ScRhPt2 (space group P4/mmm, no. 123), +1% strain applied along the [100] axis by optB88-vdW => volume 15.8 Å³ per atom
Sn2GeSi5 (space group Pm, no. 6) by PET-MAD-S 1.6 (machine-learned potential) => formation energy 0.13 eV per atom
Ni3Ga (space group I4/mmm, no. 139) by PET-OMat-S (machine-learned potential) => volume 11.4 Å³ per atom
SbAu3 (space group Pmmn, no. 59) by r2SCAN-L => density of states within about 0.2 eV of the Fermi level 0.364 states/eV per atom
RuCuAl6 (space group Fm-3m, no. 225) by hybrid DFT (HSE06) => computed band gap 0.00 eV
MgLaGe2 (space group P4/mmm, no. 123) by DFT (r2SCAN) (remark: doubtful) => lowest optical phonon at the zone centre (negative if imaginary) 51.51 cm⁻¹
GaAlB2N4 (space group R3m, no. 160), +0.5% equibiaxial strain in (0001) by LAK => volume 8.6 Å³ per atom
Al4GaN5 (space group Immm, no. 71), -3.6% equibiaxial strain in (001) by DFT (r2SCAN) => computed smallest direct gap 3.769 eV